DFT results

Within HSE06, N on O's site near the interface of amorphous SiO2 on amorphous InGaZnO4 (1.3 Å into the amorphous InGaZnO4 from interface 1) (remark: one site in one model; the glass itself may hold the carrier; this method missed its lab check) is found to have a transition level above valence band of amorphous InGaZnO4 (0/-1) of 2.16 eV.